Q: What does transition-state theory on r2SCAN+rVV10 give for one He atom in amorphous SiO2 of ordinary density, built by bond switching (remark: this method missed its lab check on average over such films; the glass is a bond-switching model; uncertain by an order of magnitude or more; this model of silica is too open, and so too permeable)?
A: The log10 of the permeability in mol/(m s Pa) (dilute gas, 25 °C, median over 5 cells) is -14.9, the log10 of the permeability in mol/(m s Pa) (dilute gas, 200 °C, median over 5 cells) is -14.2, the log10 of the permeability in mol/(m s Pa) (dilute gas, 400 °C, median over 5 cells) is -13.8 and the log10 of the permeability in mol/(m s Pa) (dilute gas, 900 °C, median over 5 cells) is -13.4.